{"compound": "gallium zinc oxide (amorphous, 1 Ga per 5 Zn)", "system": "Zn atom (neighbours O at 1.94, 1.94 and 2.00 Å; nearest metal Ga at 2.96 Å; 1.93 Å from the defect) at an O vacancy (charge +1; the missing O was bonded to 1 Ga and 2 Zn; nearest metals Ga at 1.8 Å, Zn at 1.9 Å, Zn at 2.6 Å, Zn at 2.8 Å and Zn at 2.9 Å)", "method": "DFT (r2SCAN)", "remark": "a learned potential made the glass; this form is never the stable one in HSE06", "net s spin on the atom (in its PAW sphere) [electrons]": 0.017, "net p spin on the atom (in its PAW sphere) [electrons]": 0.029, "net d spin on the atom (in its PAW sphere) [electrons]": 0.014}
{"compound": "WSi2", "space_group": "I4/mmm", "system": "Ti impurity, chemical-potential range limited by precipitation of the pure elements or by vacancies forming spontaneously, without other compounds as competing phases", "method": "DFT (r2SCAN)", "remark": "this method missed its lab check; may not be converged with the cell's size; this route is in doubt", "equilibrium activation energy of diffusion by W vacancies, from its most stable site (W-rich) [eV]": 10.14, "equilibrium activation energy of diffusion by W vacancies, from its most stable site (Si-rich) [eV]": 9.20}
{"compound": "non-crystalline HfO2 with 6.7 surface OH groups per square nanometer", "system": "reaction [C2H3O2]* + HfCp2Cl2 → Cl* + [C2H3O2]Hf(C5H5)2Cl* (HfCp2Cl2 = dichlorobis(cyclopentadienyl)hafnium) at a full inhibitor layer of acetic acid (bound by AcOH + OH* → C2H3O2* + H2O; 6.7 per nm²), 1.19 nm² surface unit cell, gas-phase pressure of 10 Pa", "method": "transition-state theory on rev-vdW-DF2//r²SCAN+rVV10", "remark": "not checked against measurements; a higher saddle may lie on the way; an unconfirmed saddle; one patch of a glass that a learned potential made; with estimated vibrations", "Arrhenius activation energy of the reaction from the adsorbed state (250 °C) [eV]": 1.37, "log10 of the rate constant of the reaction from the adsorbed state in s⁻¹ (250 °C)": -1.5, "log10 of the forward rate per site in s⁻¹, ignoring the reverse reaction (250 °C)": -8.1}
{"compound": "Si", "system": "Al-vacancy complex, charge -1, spin 1, about D3d symmetry, nucleus: Si with 3 Si at 2.35 to 2.41 Å and 1 Al at 2.76 Å, with the most spin, mean of 6 alike", "method": "hybrid DFT (HSE06)", "remark": "the ground state is unsure; the isotropic part lacks core polarization", "isotropic ²⁹Si hyperfine coupling a [MHz]": -87.9, "axial ²⁹Si hyperfine coupling b (A∥ = a + 2b) [MHz]": -10.6}
{"compound": "indium zinc oxide (amorphous, 1 In per 3 Zn)", "system": "Zn atom (bonded to 4 O at 1.91 to 2.01 Å), quenched structure 3, no defects", "method": "DFT (r2SCAN)", "remark": "such values missed their lab check; a learned potential made the glass", "quadrupole coupling C_Q of ⁶⁷Zn [MHz]": 21.7, "field-gradient asymmetry η": 0.24}
{"compound": "second transition state in the aqueous cleavage of the Ge-O bond of Ge(OGeH3)(OH)2-OGeH3 (a cluster model of GeO2) by H2O2 (keeping its O-O bond)", "system": "3 further explicit waters, etchant at 1 mol/L, associative path; at this point: Ge-O breaks", "method": "ωB97M-V/SMD//B3LYP-D4", "Ge-O Wiberg bond order (bond to the leaving group)": 0.16, "intrinsic atomic orbital charge on the central Ge [e]": 1.73, "intrinsic atomic orbital charge on the leaving O [e]": -0.83}
{"compound": "the gas-phase dissociation Hf(NMe2)2(NEtMe) → Hf(NMe2)(NEtMe) + NMe2", "method": "PBE0-D3(BJ)//ωB97X-D3(BJ)", "remark": "not checked against measurements", "bond dissociation energy at 0 K [eV]": 3.86}
{"compound": "zinc- and hafnium-codoped wurtzite AlN, with 16.7% and 16.7% of cation sites occupied, respectively", "system": "(0001) thin film under -1% biaxial strain, one quasirandom Al32Zn8Hf8N48 supercell", "method": "HSE06 on r²SCAN+rVV10 geometries", "remark": "this method missed its lab check", "calculated band gap (counting any defect levels) [eV]": 3.10}
{"compound": "wurtzite Al0.67Sc0.33N in which Ca replaces 4.17% of the cations and O replaces 4.17% of the anions", "system": "fully relaxed, one Al30Sc16Ca2N46O2 SQS, uniform switching through the layered hexagonal (P6_3/mmc) structure", "method": "DFT (r2SCAN)", "remark": "not checked against measurements", "switching barrier [meV per formula unit]": 100.0, "energy of the reversed state relative to the start, with the dopants left in place [meV per formula unit]": 4.5, "spontaneous polarization (half the charge switched along c) [μC/cm²]": 102.4}
{"compound": "a Si vacancy near the interface of SiO2 on Si(001) (model 3)", "system": "0.6 Å into the Si from interface 2, at a site bonded to 2 O + 2 Si", "method": "hybrid DFT (HSE06)", "remark": "one site in one model; this method missed its lab check", "isotropic Si-29 hyperfine coupling of the atom with the most spin (charge state +1) [MHz]": -220.9}
{"compound": "densified glassy SiO2", "system": "one H2 molecule, most stable site in a single supercell, center 2.7 Å from the nearest unperturbed host atom, shortest guest–host distance d(H–O) = 2.47 Å", "method": "r²SCAN on r²SCAN+rVV10 geometries", "remark": "not checked against measurements; the glass is a bond-switching model", "solution energy (from the free gas, negative if bound) [eV]": 0.01}
{"compound": "amorphous In-Zn oxide (In:Zn = 1:5)", "system": "O atom (bonded to 2 In and 1 Zn; to 2 In and 2 Zn without the defect; 2.70 Å from the defect) at interstitial H (charge -1; as H on metal; nearest metals Zn at 1.6 Å, Zn at 1.7 Å, Zn at 2.7 Å, Zn at 2.7 Å and Zn at 2.8 Å)", "method": "DFT (r2SCAN)", "remark": "such values missed their lab check; a learned potential made the glass; usually not the lowest form at this charge; the sign means little, as η is near 1", "quadrupole coupling C_Q of ¹⁷O [MHz]": 4.41, "field-gradient asymmetry η": 0.90}
{"compound": "ordered Hf0.5Zr0.5O2", "space_group": "Pc", "system": "substitutional Cu impurity at the Hf site, polar orthorhombic phase, Hf and Zr in alternate (001) planes, charge -1, spin 1, about C1 symmetry, nucleus: Hf with 7 O at 2.03 to 2.32 Å, 3.71 Å from the atom with the most spin", "method": "DD-PBE0 on HSE06 geometries", "net spin on the atom (in its Voronoi cell) [electrons]": 0.001}
{"compound": "YPdIn", "space_group": "P-62m", "system": "r2SCAN-optimized geometry", "method": "HSE06 + Boltzmann transport with a constant relaxation time", "remark": "the same calculation in r2SCAN missed its lab check on Hall coefficients for a constant mean free path; may not be converged; so anisotropic that a polycrystal's value can lie far from the mean", "ordinary weak-field Hall coefficient at 295 K (negative if electron-like) (field along a) [×10⁻¹⁰ m³/C]": 1.60, "ordinary weak-field Hall coefficient at 295 K (negative if electron-like) (field along c) [×10⁻¹⁰ m³/C]": 14.4, "ordinary weak-field Hall coefficient at 295 K (negative if electron-like) (averaged over directions) [×10⁻¹⁰ m³/C]": 5.85}
{"compound": "a-In–Ga–Zn–O with cation ratio In:Ga:Zn = 2:1:1", "system": "O atom (of those within 4 Å) whose 1s level changes most at an O vacancy (charge +2)", "method": "r²SCAN with half a core hole", "remark": "such values missed their lab check; a learned potential made the glass; some sites aren't minima in HSE06; some sites include a lasting rearrangement of the glass", "onset of the O K-edge absorption (where the cross-section reaches 0.25 Mb, with 1 eV broadening, calibrated to ZnO's measured peak, mean over 16 sites) [eV]": 531.48, "onset of the O K-edge absorption (where the cross-section reaches 0.25 Mb, with 1 eV broadening, calibrated to ZnO's measured peak, lowest of 16 sites) [eV]": 530.27, "onset of the O K-edge absorption (where the cross-section reaches 0.25 Mb, with 1 eV broadening, calibrated to ZnO's measured peak, highest of 16 sites) [eV]": 532.92, "scatter (1σ) of the onset of the O K-edge absorption (over 16 sites) [eV]": 0.58, "centroid of the O K-edge absorption (over 528 to 548 eV, with 1 eV broadening, calibrated to ZnO's measured peak, mean over 16 sites) [eV]": 538.70, "centroid of the O K-edge absorption (over 528 to 548 eV, with 1 eV broadening, calibrated to ZnO's measured peak, lowest of 16 sites) [eV]": 538.07}
{"compound": "splitting of surface-bound Al(C2H5)2(acac) into Al(C2H5)2 and acac adsorbates on the RhAl(110) surface terminated by aluminum and rhodium", "system": "acac: acetylacetonate", "method": "optB88-vdW//rev-vdW-DF2", "remark": "the same calculation in rev-vdW-DF2 missed its lab check; only an estimate, as no saddle converged", "activation barrier from the adsorbed reactant [eV]": 1.15, "energy of the transition state relative to the gas-phase reactant [eV]": -0.53}
{"compound": "a Si dangling bond (backed by two Si and one O) near the interface of Al2O3 on Si(001)", "system": "0.6 Å into the Si from interface 2, the lower (001) face of Si against Al2O3, total charge +1, reaction: Si-H + H on an anion → bare Si + H2", "method": "DFT (r2SCAN)", "remark": "one path at one site in one model; the same calculation in HSE06 missed its lab check", "energy of the transition state relative to the neutral dangling bond alone, H2 in the gas and a hole at the valence edge of Si [eV]": 0.33, "energy of the final state relative to the neutral dangling bond alone, H2 in the gas and a hole at the valence edge of Si [eV]": -0.04}
{"compound": "gaseous InMeEt⁻", "system": "singlet, anion of: ethyl(methyl)indium", "method": "ωB97X-D3(BJ)", "zero-point energy [eV]": 2.617}
{"compound": "perovskite-type SrTiO3 in which calcium replaces 4 of the strontium atoms in 8 formula units", "system": "one quasi-random cell, stress-free, space group Pmm2", "method": "r²SCAN+rVV10", "remark": "not checked against measurements", "largest displacement of O from its ideal site [Å]": 0.38}
{"compound": "a-InGaZnO4 model prepared by cooling at 3 K/ps", "system": "O atom (bonded to 1 In and 2 Ga; 3.20 Å from the defect) at an O vacancy (charge 0; the missing O was bonded to 2 Ga and 2 Zn; nearest metals Ga at 1.5 Å, Zn at 1.8 Å, Zn at 1.9 Å, Ga at 2.4 Å and Zn at 3.5 Å)", "method": "HSE06 on r²SCAN geometries", "remark": "such values missed their lab check; a learned potential made the glass", "quadrupole coupling C_Q of ¹⁷O [MHz]": 5.05}
{"compound": "Si0.5Ge0.5(100)-2×1 passivated with one chlorine atom per dimer atom", "system": "recoil ejection of GeCl from the surface, kick along the outward normal to the group GeCl as a whole, which has 1 Ge-Ge and 2 Ge-Si bonds to the surface and whose Ge lies 2.07 Å below the highest atom, 1.22 nm² cell at 0 K", "method": "RPBE on r²SCAN geometries", "remark": "not checked against measurements", "frozen-atom removal energy (to take neutral GeCl far away with every atom frozen) [eV]": 4.27}
{"compound": "rutile TiO2 with 1 Sn for Ti in 8 formula units", "system": "(101) film clamped to the lattice of IrO2, space group P-1", "method": "r²SCAN+rVV10", "remark": "not checked against measurements; for one orientation of the dopants", "strain energy relative to the stress-free cell [meV per formula unit]": 18.9, "mean in-plane stress (positive if tensile) [GPa]": -5.5, "strain imposed on the film's plane through the basal lattice constant (positive if tensile) [%]": -2.95, "strain imposed on the film's plane through lattice constant c (positive if tensile) [%]": 5.97}
{"compound": "amorphous In-Ga-Zn oxide (In:Ga:Zn = 4:1:1)", "system": "Ga atom (neighbours O at 1.83, 1.84 and 1.91 Å; H at 1.57 Å; nearest metal Ga at 2.98 Å; 1.57 Å from the defect) at an O vacancy holding one H (charge -1; as H on metal; the missing O was bonded to 2 In and 1 Ga; nearest metals In at 1.7 Å, In at 1.8 Å, In at 2.1 Å, In at 3.0 Å and In at 3.6 Å)", "method": "HSE06 ΔSCF on r²SCAN geometries", "remark": "not checked against measurements; a learned potential made the glass; it may ionize in a larger cell; metals trap two of the electrons, and in HSE06 such forms are almost never as stable as charge +1; without the cell's charged background, about 0.2 eV higher per unit of positive charge", "core-level Ga 2p binding-energy shift (relative to its element's mean in the defect-free film) [eV]": -0.27}
{"compound": "t-HfO2:Al (P42/nmc) with 6.25% Al on the cation sublattice and 1.56% charge-compensating V_O on the O sublattice", "system": "on a (001) polar-phase template at +3% epitaxial strain, in its own energetically favored orientation, one Hf30Al2O63 quasirandom configuration", "method": "r²SCAN+rVV10", "remark": "the tetragonal cell is distorted, and is tetragonal only on average", "effective coordination number of Al": 4.3, "mean bond length of Al [Å]": 1.835, "effective coordination number of Hf": 6.0, "mean bond length of Hf [Å]": 2.118, "effective coordination number of O": 3.0, "mean bond length of O [Å]": 2.096}